DFT results

LDA predicts that LiNbRhIn (space group F-43m) (remark: doubtful) has a mean electron mass of 0.29 m_e.